DFT results

We ran optB88-vdW//r2SCAN+rVV10 on the reaction BuCCH → C6H10* (in which the surface's Si-N bond parts; BuCCH = 1-hexyne) on a-Si₃N₄ with an areal density of 4.3 per nm² for NH₂ and 4.3 per nm² for NH (1.16 nm² cell) (remark: r2SCAN+rVV10 missed its lab check on barriers; its edge-sharing tetrahedra may be unusually reactive; one patch of a glass that a learned potential made; the slab has a lower form) and found that its surface reaction barrier starting from the adsorbed state is 2.29 eV and its transition-state energy referenced to the reactants at infinite separation is 1.42 eV.

We ran transition-state theory on r2SCAN+rVV10 on the reaction MoCl5 → MoCl4* + Cl* at a full inhibitor layer of 3-hexyne (bound by hexyne → C6H9* + ½ H2; 3.0 per nm²) on bare Pt(111) (1.67 nm² cell, gas at 10 Pa) (remark: not checked against measurements; a surface atom is drawn up, over an unknown barrier; an unconfirmed saddle; each molecule is taken to wait as the bound ion; the adsorbed precursor is ionized, so this holds only at about one per cell; with estimated vibrations) and found that its Arrhenius activation energy of the reaction from the adsorbed state at 400 °C is 2.43 eV, its log10(ν / s⁻¹) of the reaction out of the adsorbed state at 400 °C is 11.9, its log10 of the surface reaction rate constant relative to the adsorbed state, k in s⁻¹, T = 400 °C is -6.3 and its log10 of the forward rate per site in s⁻¹ at 400 °C, ignoring the reverse reaction is -7.4.

We ran LDA on Co-doped, O-deficient tetragonal ZrO₂ (P42/nmc) with Co on 3.12% of cation sites and compensating vacancies on 1.56% of O sites (stress-free, one quasi-random Zr31CoO63 cell) (remark: the same calculation in r2SCAN+rVV10 missed its lab check) and found that its one third of the trace of the static dielectric tensor at fixed strain is 39.3, its lowest principal clamped static permittivity ε^S is 21.2, its intermediate principal component of the static permittivity tensor (clamped) is 47.8 and its largest principal static ε_r at constant strain is 48.8.

When the reaction Hf(NH2)Br* → Hf(NH)Br* + H* on Hf/N-terminated HfN(100) is calculated with optB88-vdW//rev-vdW-DF2 (remark: the same calculation in rev-vdW-DF2 missed its lab check; the program warned about an electronic state; the barrier may be too low, as DFT didn't follow the whole path), the activation energy (E_a) relative to the adsorbed reactant state is 0.82 eV.

When an O atom (bonded to 3 In and 1 Zn at 2.06 to 2.29 Å) in amorphous oxide with a metal composition of In:Ga:Zn = 4:1:1 (defect-free, quenched sample 2) is calculated with HSE06 on r2SCAN geometries (remark: such values missed their lab check; a learned potential made the glass), the ¹⁷O quadrupole coupling C_Q (eQV_zz/h) is -3.67 MHz.

We ran r2SCAN+rVV10 on the reaction AsH3(g) → AsH2* + H* (dissociative adsorption; AsH2 goes to the Ga atom and H to the P atom) at two bonded surface atoms (bare Ga and bare P) on clean (110)-oriented In₀.₅Ga₀.₅P surface (1.36 nm² cell) (remark: this method missed its lab check on barriers; one random arrangement of the alloy) and found that its barrier height referenced to the adsorbed state is 1.03 eV, its apparent barrier referenced to separated reactants is 0.38 eV and its reverse activation energy is 1.36 eV.

When the reaction HfCp(NMe2)3 → C11H22HfN3* + H* (by C-H scission; HfCp(NMe2)3 = (cyclopentadienyl)tris(dimethylamido)hafnium) at a full inhibitor layer of benzaldehyde (bound by benzaldehyde → C7H5O* + ½ H2; 2.0 per nm²) on W(110) (clean surface) (1.48 nm² cell) is calculated with optB88-vdW//r2SCAN+rVV10 (remark: not checked against measurements; an unconfirmed saddle), the transition-state energy referenced to the reactants at infinite separation is 0.08 eV, the surface reaction barrier starting from the adsorbed state is 1.09 eV and the change in transition-state energy on inhibition, inhibited minus uninhibited, most favourable site on each surface is 2.60 eV.

When the gas-phase reaction SbMe2(OEt) → SbMe2 + OEt is calculated with a collision-limit estimate on ωB97M-V//PBE0-D3(BJ) (remark: not checked against measurements), the maximum possible log10 k∞ at 200 °C, k∞ in s⁻¹ is -12.1, the maximum possible log10 k∞ at 300 °C, k∞ in s⁻¹ is -6.6 and the maximum possible log10 k∞ at 400 °C, k∞ in s⁻¹ is -2.7.

When an extra Ru atom in amorphous TiN (relaxed from the largest voids, mean over sites) is calculated with PBEsol on r2SCAN geometries (remark: the same calculation in r2SCAN missed its lab check; a learned potential made the glass; the glass settled further at some sites; single hops understate the barrier to diffusion), the smallest single-jump activation barrier is 1.82 eV and the formation energy of the saddle-point configuration of the lowest-barrier hop, with μ_Ru = E(bulk Ru) is 2.57 eV.

When H₂F₃⁻ attack on Si(SiH₃)₃-H (a cluster representing silicon) with Si–H cleavage in water (3 further explicit waters, etchant at 1 mol/L, associative path) is calculated with r2SCAN-D4/SMD//B3LYP-D4 (remark: this method missed its lab check; the change with temperature is unreliable), the log10 k (Eyring, per bond, k in s⁻¹, 80 °C, 1 M etchant) is 0.5.

We ran DD-PBE0 on a-InGaZnO (In:Ga:Zn = 3:2:1) with one O atom replaced by F (at an O site originally bonded to Ga at 1.87 Å, Zn at 2.04 Å, Zn at 2.09 Å, In at 2.10 Å, Fermi level at the conduction band minimum, against ½F2 and ½O2) (remark: a learned potential made the glass; not checked against measurements; one site in one model) and found that its defect formation energy E^f[X^q] for q = +1 is -0.18 eV and its defect formation energy E^f[X^q] for q = -1 is 1.06 eV.

We ran r2SCAN+rVV10 on Gd–Ge co-doped polar o-phase ZrO₂ (Pca2_1) with Gd on 6.25% and Ge on 3.12% of cation sites, compensated by vacancies on 1.56% of O sites (stress-free, one quasi-random Zr29Gd2GeO63 cell, single domain, axis 1 the long one and 3 along the polarization as counted from fluorite) (remark: not checked against measurements) and found that its C44 is 69 GPa, its C55 is 63 GPa and its C66 is 102 GPa.

When a C dopant on an O site adjacent to the H interstitial (C_O–Hᵢ) in ordered Hf₀.₅Zr₀.₅O₂ [Pc, monoclinic] (polar orthorhombic phase, Hf and Zr in alternate (001) planes, charge 0, spin 1/2, on the O site with 2 Hf and 1 Zr at a mean 2.11 Å, about C1 symmetry, nucleus: Hf with 6 O at 2.07 to 2.23 Å, 1 C at 2.15 Å and 1 H at 2.54 Å, 2.15 Å from the atom with the most spin) is calculated with HSE06 (remark: this charge is never the stable one; the isotropic part lacks core polarization), the A_iso(¹⁷⁷Hf) is -24.5 MHz and the dipolar ¹⁷⁷Hf hyperfine coupling constant T (A∥ = a_iso + 2T) is 1.37 MHz.

When a Si atom (in H2ISi; bonded to 2 H and I, and to 3 Cu of the surface) of reacted SiH2I2 (split into H2ISi (on Cu) and I (on Cu)) on bare Cu(111) slab (coverage 1.14 per nm²) is calculated with r2SCAN ΔSCF on r2SCAN+rVV10 geometries (remark: its lab check passed, but had no case like this; other products may be lower), the silicon 2p3/2 electron binding energy below the Fermi level after calibration against a single experimental peak is 99.89 eV.

When the reactant complex of the gas-phase oxidative addition Ru(dmbd)(CO)2 + CH3CH2I → Ru(C2H5)(dmbd)I(CO)2 (singlet; dmbd: 2,3-dimethylbutadiene) is calculated with PBE0-D3(BJ)//ωB97X-D3(BJ) (remark: not checked against measurements), the enthalpy at 298 K with respect to the infinitely separated reactants is -91.1 kJ/mol.

We ran PBEsol on polar orthorhombic (Pca21) HfO2 with N on 1.56% of the anion sites and F on 1.56% of the anion sites (stress-free, Hf32O62NF cell) (remark: not checked against measurements) and found that its average high-frequency dielectric constant ε_∞ is 5.15.